DFT results

Formula  Space group  System  Theory  Remark  Result
α-cristobalite SiO2(101) with 4.9 F atoms per nm²  -  ligand transfer F* + Htfac → tfac* + HF (tfac = trifluoroacetylacetonate), which hands tfac to a top Si atom (originally bonded to 3 O and 1 F), 1.63 nm² cell  ωB97M-V//r²SCAN+rVV10  r2SCAN+rVV10 missed its lab check on barriers  activation barrier (from the adsorbed state) 1.27 eV; transition-state energy (relative to the separated reactants) 0.67 eV; reverse barrier (from the adsorbed products) 0.09 eV
cleavage of Si3H8* into SiH3SiH2SiH2* and H* on CoSi(100) with Co/Si termination and 1.9 preadsorbed Cp per nm²  -  1.56 nm² cell  rev-vdW-DF2  -  Si-H distance in the transition state (breaking bond) 2.20 Å; magnitude of the transition state's imaginary frequency (rigid slab) 447 cm-1; net Bader charge on the adsorbate in the transition state -0.17 e; zero-point correction to the forward barrier -0.06 eV
complex of added oxygen and a trivalent carbon center (back-bonded to three Si) near the interface in SiO2-covered polar-face 4H-SiC  -  0.9 Å into the 4H-SiC from interface 2, the C face, (000-1), of 4H-SiC against SiO2  HISS  one site in one model; the site was built around H, so may be tight; a lower structure may be missing; the passivant also bonds to other atoms; not checked against measurements  binding energy (positive if bound) relative to a free O atom (charge -1 before and after) 3.63 eV; binding energy (positive if bound) relative to a free O atom (Fermi level at the CBM of 4H-SiC) 3.63 eV
RuOF4* → RuOF3* + F* on Ru(0001) precovered with 11.8 Si/nm²  -  1.02 nm² cell  harmonic transition-state theory on RPBE//rev-vdW-DF2  the surface itself rearranges; an adsorbed state may be short-lived; it may split as it lands; the layer has a lower arrangement that the search missed; may be too fast, as any rise to the separated fragments isn't counted; further bonds break past the saddle  log10 of the forward rate constant in s⁻¹ (200 °C) 13.0; log10 of the forward rate constant in s⁻¹ (300 °C) 13.1; log10 of the forward rate constant in s⁻¹ (400 °C) 13.1
a Ga dangling bond (backed by three N) with added Br near the interface of SiO2 on the polar faces of GaN  -  0.7 Å into the GaN from interface 1, the Ga face, (0001), of GaN against SiO2  HISS  one site in one model; a metastable level in HSE06; a lower structure may be missing; the passivant also bonds to other atoms; a nearby site is lower; a lower state of another sort isn't counted; the same calculation in HSE06 missed its lab check  transition level above valence band of GaN (+2/+1) 1.06 eV
Al2O3/GaN(0001)  -  Ga atom (bonded to 2 N at 1.97 to 2.00 Å, 1 O at 2.19 Å and 1 Al at 2.52 Å; 2.1 Å from the defect's centre; 0.6 Å into the GaN from the interface at the Ga face (0001) of GaN) at an N vacancy (charge +1; 1.5 Å into the GaN from the interface at the Ga face (0001) of GaN) in a stack  HSE06 ΔSCF  atoms' shifts narrowly missed their lab check; one small model of the interface; the glass has partly ordered; includes a wider rearrangement of the stack; atoms move off their sites  core-level Ga 2p binding-energy shift (relative to the mean line inside the GaN without the defect) 0.40 eV
hydroxylated monoclinic HfO2(-111), with 2.3 terminal OH and 2.3 bridging OH per nm²  -  reaction O-H* + O-SiH(NMe2)2* → (O)2SiH(NMe2)* + HNMe2 (later ligand exchange; following O-H* + SiH(NMe2)3 → O-SiH(NMe2)2* + HNMe2; the grafted Si is bonded to one O of the surface), 1.31 nm² cell  HSE06-D3(BJ)//r²SCAN+rVV10  other bonds change too  calculated gap of the thin slab with its surface states (at the transition state) 4.58 eV; calculated gap of the thin slab with its surface states (after the step, with any gaseous product gone) 5.86 eV; highest occupied level of the slab (after the step, with any gaseous product gone, relative to vacuum) -7.12 eV; lowest unoccupied level of the slab (after the step, with any gaseous product gone, relative to vacuum) -1.26 eV
Si(110) with a monolayer of H (one on each outermost Si atom)  -  etch step (*Si)(*SiH)2SiCl + HF(g) → (*Si)(*SiH)SiClF + *SiH2 (HF breaking the Si-Si chain bond), 1.25 nm² cell  RPBE//r²SCAN+rVV10  not checked against measurements  adsorption energy before reaction (negative if bound) -0.07 eV; reaction energy (from the separated reactants to the product) 0.79 eV
I transfer to the surface (SiH2I2* → SiH2I* + I*) on the Si-terminated (112) slab of tetragonal WSi2 with a preadsorbed Br layer of 6.4 atoms nm⁻²  -  1.24 nm² cell  RPBE//rev-vdW-DF2  the layer has a lower arrangement that the search missed; the surface itself rearranges; the layer rearranges into a higher form than its reference, and a lower one may exist  energy of the transition state relative to the gas-phase reactant 3.20 eV
Cu (copper)  Fm-3m  vacancy-mediated Ca diffusion, on Cu's site, paired with a vacancy of Cu  RPBE on r²SCAN geometries  the same calculation in r2SCAN missed its lab check on differences between solutes  activation energy of diffusion with equilibrium vacancies 1.10 eV; activation energy of diffusion at a fixed vacancy concentration 0.13 eV
TS2 (Si(OH)F2-OSiH3 + HF, Si–O cleavage, SiO2 cluster model, aq.)  -  1 further explicit water, etchant at 1 mol/L, associative path; at this point: H transfer  B3LYP-D4/C-PCM  -  Si-O distance (bond to the leaving group) 1.647 Å; magnitude of the imaginary frequency 78 cm-1
amorphous In-Zn oxide (In:Zn = 1:1)  -  O atom (bonded to 3 In and 1 Zn; to 2 In and 1 Zn without the defect; 3.24 Å from the defect) at an O vacancy (charge +2; the missing O was bonded to 2 In and 2 Zn; nearest metals In at 2.1 Å, In at 2.2 Å, Zn at 2.4 Å, Zn at 2.7 Å and Zn at 3.3 Å)  LAK on r²SCAN geometries  such values missed their lab check; a learned potential made the glass  quadrupole coupling C_Q of ¹⁷O 1.62 MHz